Calculated properties

optB88-vdW//r2SCAN+rVV10 predicts that the reaction Ru(cymene)(chd·H)* + H2 → RuH(cymene)(chd·H)* + H* (with that H on an atom that held the fragment) on amorphous Ta₂O₅ with 4.7 OH/nm² after O-H* + Ru(cymene)(chd) → O-Ru(cymene)(chd·H)* (slab cell with a surface area of 1.27 nm²) (remark: not checked against measurements; a product has no bond to the surface, and might desorb; one patch of a glass that a learned potential made; other bonds change too; the slab has a lower form) has a reaction energy (from the separated reactants to the adsorbed products) of -0.28 eV.
optB88-vdW//r2SCAN+rVV10 gives the reaction Mo(cht)(CO)3 → C10H7MoO3* + H* (by C-H scission; Mo(cht)(CO)3 = tricarbonyl(cycloheptatriene)molybdenum) at a full inhibitor layer of aniline (bound by aniline → C6H6N* + ½ H2; 2.7 per nm²) on clean (110) surface of tungsten (slab cell with a surface area of 1.48 nm²) (remark: not checked against measurements) a reaction energy (from the separated reactants to the adsorbed products) of 0.07 eV.
rev-vdW-DF2//r2SCAN+rVV10 gives H2 adsorbed on β-Si3N4(0001) with 6.0 OH and 6.0 NH per nm², carrying the product of O-H* + RuCpEt(CO)2 → O-Ru(C5H5)(CO)2* + C2H6 (slab cell with a surface area of 1.50 nm²) (remark: not checked against measurements; the slab has a lower form) a molecular adsorption energy (negative if bound) of -0.08 eV.
transition-state theory on optB88-vdW//r2SCAN+rVV10 gives (cyclopentadienyl)tris(dimethylamido)hafnium adsorbed on a full inhibitor layer of octylphosphonic acid (bound by OctPO3H2 → PC8H18O3* + ½ H2; 5.4 per nm²), less one molecule per cell, on clean (111) surface of copper (slab cell with a surface area of 1.48 nm²) (remark: not checked against measurements; the reference layer relaxed to a lower form; with estimated vibrations) a log10 of the rate constant of molecular desorption in s⁻¹ (150 °C) of 10.7 and a log10 of the rate constant of molecular desorption in s⁻¹ (250 °C) of 12.3.
transition-state theory on r2SCAN+rVV10 gives the reaction C4H7O2* + H2O → nPrCOOH + OH* at a full inhibitor layer of butanoic acid (bound by nPrCOOH → C4H7O2* + ½ H2; 6.3 per nm²) on clean (0001) surface of ruthenium (at a gas pressure of 10 Pa, in a 1.57 nm² simulation cell) (remark: this method missed its lab check on layers' densities and losses; includes a rearrangement of the surface; the saddle may be that of another motion) a log10 of the net rate per site in s⁻¹, ignoring competing reactions (150 °C) of -12.0, a log10 of the net rate per site in s⁻¹, ignoring competing reactions (250 °C) of -8.2, a log10 of the net rate per site in s⁻¹, ignoring competing reactions (350 °C) of -5.7 and a log10 of the net rate per site in s⁻¹, ignoring competing reactions (450 °C) of -3.9.
transition-state theory on optB88-vdW//r2SCAN+rVV10 predicts that the reaction MoCl5 → MoCl4* + Cl* at a full inhibitor layer of aniline (bound by aniline + OH* → C6H6N* + H2O; 3.3 per nm²), less one molecule per cell, on hydroxylated hexagonal La2O3(0001), with 10.0 OH per nm² (1.20 nm² cell, gas at 10 Pa) (remark: not checked against measurements; a product has no bond to the surface, and might desorb; a surface atom is drawn up, over an unknown barrier; from a constrained structure, not a true saddle; other bonds change too; the adsorbed precursor is ionized, so this holds only at about one per cell; the slab has a lower form; the surface has many forms, and lower ones may exist; with estimated vibrations) has a log10 of the net rate per site in s⁻¹, ignoring competing reactions (250 °C) of 4.1, a log10 of the net rate per site in s⁻¹, ignoring competing reactions (400 °C) of 4.1 and a log10 of the net rate per site in s⁻¹, ignoring competing reactions (550 °C) of 4.0.
transition-state theory on r2SCAN+rVV10 gives the reaction OH* + Si(nBu)(OH)3 → C4H11O3Si* + H2O (Si(nBu)(OH)3 = butyltrihydroxysilane) on methylated amorphous SiO2 (a model of SiOCH), with 2.8 Si-CH3 and 1.4 OH per nm² (1.45 nm² cell, gas at 10 Pa) (remark: this method missed its lab check on sticking probabilities; one patch of a glass that a learned potential made; the slab may have a lower form) a log10 of the prefactor of the reaction from the adsorbed state in s⁻¹ (250 °C) of 12.0 and a log10 of the rate constant of the reaction from the adsorbed state in s⁻¹ (250 °C) of -1.2.
transition-state theory on rev-vdW-DF2//r2SCAN+rVV10 predicts that the reaction [C2H5O]* + Hf(NMe2)4 → NMe2* + [C2H5O]Hf(NMe2)3 (Hf(NMe2)4 = tetrakis(dimethylamido)hafnium) at a full inhibitor layer of ethanol (bound by EtOH → C2H5O* + ½ H2; 7.8 per nm²), less one molecule per cell, on distorted bare cubic TaN(100) surface (at a gas pressure of 10 Pa, in a 1.54 nm² simulation cell) (remark: not checked against measurements; a structure isn't fully relaxed; from a constrained structure, not a true saddle; its electronic state is in doubt; the ideal slab's distortion is peculiar to this cell; with estimated vibrations) has a log10 of the rate constant of the reaction from the adsorbed state in s⁻¹ (250 °C) of -42.4.